{"formula": "the reaction Ni(CH3N(CH2)CH2CH2N(CH3)CH3)Cl2* → NiCl2* + CH3N(CH2)CH2CH2N(CH3)CH3* on Al-terminated NiAl(100)", "xc": "optB88-vdW//rev-vdW-DF2", "remark": "the same calculation in rev-vdW-DF2 missed its lab check", "activation barrier relative to the adsorbed reactant [eV]": 0.83}
{"formula": "initially bare m-HfO2(-111) in which O has been exchanged for S, 6.9 per nm²", "case": "recoil ejection of Hf from the surface, Hf sitting 1.21 Å below the top atom, 5-fold coordinated to substrate S, kicked straight out along the normal, lateral cell area 1.31 nm², 0 K", "xc": "r2SCAN", "mean hafnium-sulfur bond length to the surface before the kick [Å]": 2.47, "Bader partial charge on the recoil hafnium atom before it is kicked [e]": 2.11, "average Bader charge on the bonded S neighbours prior to recoil [e]": -1.13}
{"formula": "tantalum-doped α-Ga2O3, R-3c, with Ta substituting for 1.56% of the Ga atoms (6.5×10²⁰ /cm³)", "case": "q = 0 dopants in a periodic supercell, undoped-host r2SCAN lattice parameters, 1 site symmetry, scalar-relativistic", "xc": "r2SCAN", "remark": "not checked against measurements; another form is close in energy, and other methods may prefer it", "Fermi energy EF above the conduction-band minimum (CBM) [eV]": 0.869}
{"formula": "amorphous InGaZnO_x (In/Ga/Zn molar ratio 3/2/1)", "case": "Ga atom (bonded to 4 O at 1.84 to 1.91 Å), pristine structure from quench run 5", "xc": "HSE06 on r2SCAN geometries", "remark": "such values missed their lab check; a learned potential made the glass", "NQCC C_Q for Ga-71 [MHz]": 15.9}
{"formula": "one extra W atom in porous carbon-doped silicon oxide (SiCOH) with two methyl groups for each three Si", "case": "q = +1, midgap Fermi level, mean over the most stable site in each supercell", "xc": "HSE06 on r2SCAN geometries", "remark": "not checked against measurements; the glass is a bond-switching model", "solution energy relative to an isolated W atom [eV]": -2.17}
{"formula": "[TiOCl(H2O)4]⁺ + H⁺ + e⁻ = [TiCl(OH)(H2O)4]⁺ (aqueous)", "xc": "PBE0-D3(BJ)/SMD//B3LYP-D4 with no outer waters", "remark": "the same calculation in ωB97M-V/SMD missed its lab check; the method's mean absolute error on like measurements is 0.38 V", "E° vs SHE [V]": 0.20}
{"formula": "one Bi adatom at the triangular-microfaceted B step of the Ir(111) surface", "xc": "r2SCAN+rVV10", "remark": "this method missed its lab check on barriers", "step-edge diffusion barrier (hopping along the step's foot) [eV]": 0.622}
{"formula": "gas-phase proton-transfer reaction RuCl4 + N2H4 → Ru(NH2NH)Cl3 + HCl", "xc": "ωB97X-D3(BJ)", "remark": "a ground state's spin is unsure", "reaction entropy ΔSr (298 K, 1 bar) [J/(mol K)]": -8.4, "ΔZPE of reaction [kJ/mol]": -7.3}
{"formula": "gaseous Se(OH)(OtBu)", "case": "name: (tert-butoxo)(hydroxo)selenium", "xc": "binary-encounter-Bethe (BEB) theory on Hartree-Fock orbitals with an ωB97M-V threshold", "remark": "not checked against measurements", "rate coefficient for ionization by electron impact (Maxwell–Boltzmann distribution, k_BT_e = 2 eV) [m³/s]": 4.5e-16, "rate coefficient for ionization by electron impact (Maxwell–Boltzmann distribution, k_BT_e = 3 eV) [m³/s]": 3.2e-15, "rate coefficient for ionization by electron impact (Maxwell–Boltzmann distribution, k_BT_e = 5 eV) [m³/s]": 2e-14, "rate coefficient for ionization by electron impact (Maxwell–Boltzmann distribution, k_BT_e = 10 eV) [m³/s]": 1.1e-13}
{"formula": "α-cristobalite SiO2(101) with 4.9 single silanols per nm²", "case": "band of the bend of CH bonded to two C and Zr (mixed with the C-C stretch of CH bonded to two C and Zr; the highest in wavenumber of 6 such; 2 modes per cell) at the reacting site after the step O-SiMe3* + ZrCp(NMe2)3 → O-Zr(C5H5)(NMe2)2* + SiMe3(NMe2) (earlier: SiMe3(NMe2) binds at O-H and loses NMe2 as HNMe2), 1.6 nm² cell", "xc": "rev-vdW-DF2", "remark": "not checked against measurements; the product may have lower forms", "infrared band strength per cell for out-of-plane polarisation [km/mol]": 3.2}
{"formula": "beta-Ga2O3", "sg": "C2/m", "case": "interstitial O, net spin 0 μB at charge 0 and 1 μB at charge -1, in a metastable form at charge 0", "xc": "HSE06", "remark": "one charge is never the lowest (negative U); one vibration describes it poorly; from an extrapolated curve; such barriers missed their lab check, and real ones can be far lower", "height of the crossing point above the initial-state minimum in the configuration coordinate diagram, electron capture at q = 0 [eV]": 0.86, "Marcus barrier height for electron trapping at the defect with charge 0 [eV]": 0.60}
{"formula": "SiO2 on relaxed Si0.25Ge0.75(001)", "case": "O atom (bonded to 2 Si at 1.64 to 1.65 Å with an angle of 157°; 3.5 Å from the defect's centre; 1.8 Å into the amorphous SiO2 from the interface) at a Ge dangling bond (backed by two Ge and one Si) (charge 0; spin moment 1 μB; 0.5 Å into the Si0.25Ge0.75 from the interface) in a stack", "xc": "PBEsol ΔSCF on HSE06 geometries", "remark": "atoms' shifts narrowly missed their lab check; one small model of the interface; the alloy is an ordered stand-in; the mean of any spin-split line", "O 1s core-level shift relative to the same atom in the defect-free structure [eV]": -0.06}
{"formula": "surface reaction CH3OH* → CH3* + OH* on the (321) facet of Mo precovered with 1.8 acac nm⁻²", "case": "1.67 nm² cell, acac: acetylacetonate", "xc": "harmonic transition-state theory on optB88-vdW//rev-vdW-DF2", "remark": "the same calculation in rev-vdW-DF2 missed its lab check on clean surfaces' barriers; the layer has a lower arrangement that the search missed; the program warned about an electronic state", "log10 of the forward rate coefficient in s⁻¹ at 200 °C": 5.9, "log10 of the forward rate coefficient in s⁻¹ at 300 °C": 7.3, "log10 of the forward rate coefficient in s⁻¹ at 400 °C": 8.2, "log10(k_rev/s⁻¹) at 300 °C, per site at unit coverages": -12.8}
{"formula": "niobium-doped α-Ga2O3, R-3c, with Nb substituting for 1.56% of the Ga atoms (6.5×10²⁰ /cm³)", "case": "regularly spaced neutral dopants, constrained to the pristine r2SCAN cell, no SO coupling", "xc": "TASK on r2SCAN geometries", "remark": "the same calculation in HSE06 missed its lab check; other states lie between the host-like edges", "calculated Δ(EC − EV) on doping for the host-like band edges [eV]": 0.069}
{"formula": "amorphous LaAlO3", "case": "one He atom", "xc": "rev-vdW-DF2 on r2SCAN+rVV10 geometries", "remark": "not checked against measurements; a learned potential made the glass; in some cells the top is approximate, as no saddle converged", "energy barrier for permeation from the gas phase to the highest saddle point on the most favourable path through the glass, median across 5 simulation cells [eV]": 1.21}
{"formula": "rutile GeO2", "sg": "P42/mnm", "case": "Sb on Ge's site next to a vacancy of Ge, charge -2, spin 1/2, about C1 symmetry, nucleus: Sb with 6 O at 1.86 to 2.04 Å, part of the defect, 4.44 Å from the atom with the most spin", "xc": "PBEsol on HSE06 geometries", "remark": "the sign means little, as η is near 1", "¹²¹Sb quadrupolar coupling constant CQ [MHz]": -139}
{"formula": "gas-phase dissociative ionization e⁻ + IrCp(NCMe) → IrCp + MeCN⁺ + 2 e⁻", "case": "NCMe: acetonitrile", "xc": "B2GP-PLYP-D3(BJ)//ωB97X-D3(BJ)", "remark": "not checked against measurements", "Eth (thermochemical, 0 K) [eV]": 15.32}
{"formula": "tetragonal TaP", "sg": "I41md", "case": "freestanding 1.14 nm thick membrane with (001) surface orientation, made, thickness: 8 atomic layers, termination: asymmetric (Ta on top), adsorbate: F (ordered, top side only), coverage: 9 atoms/nm²", "xc": "PBEsol on rescaled r2SCAN geometries", "remark": "this method missed its lab check on elements' work functions", "average work function of the top and bottom surfaces [eV]": 5.44}
{"formula": "amorphous oxide of Ga and Zn in the atomic ratio 5:1", "case": "O atom (neighbours Ga at 1.90 Å (which has 5 O), Ga at 1.95 Å (6 O), Zn at 1.97 Å (4 O); 2.69 Å from the defect) at interstitial H (charge -1; as H on metal; nearest metals Ga at 1.5 Å, Zn at 2.0 Å, Ga at 3.0 Å, Ga at 3.3 Å and Ga at 3.3 Å)", "xc": "LAK ΔSCF on r2SCAN geometries", "remark": "not checked against measurements; a learned potential made the glass; usually not the lowest form at this charge; includes a lasting rearrangement of the glass; without the cell's charged background, about 0.2 eV higher per unit of positive charge", "O 1s core-level shift (CLS) from the mean O binding energy in the pristine film [eV]": -1.32}
{"formula": "a bilayer of MoSSe (Se-Mo-S from the bottom) on MoSSe (S-Mo-Se from the bottom) in AbA BcB stacking", "case": "under a vertical pressure of 4 GPa, sites lettered from the bottom, anions in capitals", "xc": "rev-vdW-DF2", "remark": "not checked against measurements; sensitive to the choice of valence shells", "interlayer separation measured between the facing planes of atoms [Å]": 2.868}
{"formula": "amorphous Na2Si2O5 network", "case": "reaction Si-O + HF → Si-F + H-O of one molecule with one Si-O bond, one bond chosen as representative, 1.67 Å long, coordination 4 O at the attacked Si and 2 Si at the leaving O, angle at that O 128°", "xc": "transition-state theory on r2SCAN+rVV10", "remark": "not checked against measurements; a learned potential made the glass; other bonds change too; the highest of 2 saddles; includes the molecule's move from another atom, where it may react more easily; rough, as the saddle's unstable mode wasn't resolved; no tunnelling or back reaction", "log10 of the pre-exponential factor in s⁻¹ at 25 °C, including the zero-point contribution": 11.8, "log10 of the pre-exponential factor in s⁻¹ at 400 °C, including the zero-point contribution": 12.4, "log10 of the pre-exponential factor in s⁻¹ at 900 °C, including the zero-point contribution": 12.6}
{"formula": "amorphous InGaZnO_x (In/Ga/Zn molar ratio 5/1/6)", "case": "O atom (bonded to 1 In and 3 Zn; 2.73 Å from the defect) at an O vacancy holding two H (charge 0; as two H on metals; the missing O was bonded to 4 Zn; nearest metals Zn at 1.9 Å, Zn at 1.9 Å, Zn at 1.9 Å, Zn at 2.2 Å and Ga at 3.5 Å)", "xc": "HSE06 on r2SCAN geometries", "remark": "such values missed their lab check; a learned potential made the glass; the sign means little, as η is near 1", "nuclear quadrupole coupling constant C_Q of ¹⁷O [MHz]": -2.60}
{"formula": "w-AlN", "case": "Sc-H pair (Sc_Al–H_i), charge 0, spin 1/2, about Cs symmetry, nucleus: Al with 4 N at 1.88 to 1.90 Å, 3.95 Å from the atom with the most spin, mean of 2 alike", "xc": "HSE06", "remark": "this charge is never the stable one", "quadrupole coupling constant CQ(²⁷Al) [MHz]": 1.66, "nuclear quadrupole coupling asymmetry η": 0.54, "spin density integrated over the atom's Voronoi cell [electrons]": 0.011, "s-orbital spin population in the atom's PAW sphere [electrons]": 0.003, "Np↑ − Np↓ in the atom's PAW sphere [electrons]": 0.006, "d-projected spin magnetization within the atom's PAW sphere [electrons]": 0.002}
{"formula": "Pt", "sg": "Fm-3m", "case": "Ga on Pt's site at the top of the slip by 1/6[11-2] on (111)", "xc": "RPBE on r2SCAN geometries", "remark": "not checked against measurements", "segregation energy at the site closest to the fault plane (negative = bound) [eV]": -0.018, "ΔE_seg (most favorable site near the fault, negative = segregation favored) [eV]": -0.036}